Calculated properties

monoclinic BiSbTe<sub>3</sub> in #10 by r²SCAN and r²SCAN+rVV10 => highest LO frequency of the IR-active modes 155 1/cm
rhombohedral La<sub>2</sub>CoGaO<sub>6</sub> (lanthanum cobalt gallium oxide) in #148 by r²SCAN+U => highest LO frequency of the IR-active modes 686 1/cm